Simulation summary

Be2HgZnSe4 (space group Cm, No. 8) | r2SCAN | lowest zone-centre optic mode frequency (negative when imaginary): 28.52 cm⁻¹
ZnCuTeF (space group P4/nmm, No. 129) | HSE06 | lowest zone-centre optic mode frequency (negative when imaginary): -45.10 cm⁻¹